When orthorhombic In₂SrAsP in Pnma, No. 62 is calculated with G0W0@r2SCAN, with spin-orbit coupling where it matters, averaged at 300 K, over all directions, the average effective mass of holes in one-shot GW is 0.16 m_0.

We ran G0W0@r2SCAN, with spin-orbit coupling where it matters, averaged at 300 K, over all directions on monoclinic BiNbO₄ (bismuth orthoniobate) in C2/c, No. 15 (start: r²SCAN, carriers: holes) and found that its average effective mass of holes in one-shot GW is 0.84 m_0.

When orthorhombic ordered Ge₀.₂₅Si₀.₇₅C in Pmc2₁, No. 26 is calculated with G0W0@r2SCAN, with spin-orbit coupling where it matters, averaged at 300 K, over all directions, the average effective mass of holes in one-shot GW is 0.85 m_0.

We ran G0W0@r2SCAN, with spin-orbit coupling where it matters, averaged at 300 K on trigonal trimagnesium diarsenide (start: r²SCAN, carriers: holes) and found that its average effective mass of holes in one-shot GW is 0.33 m_0.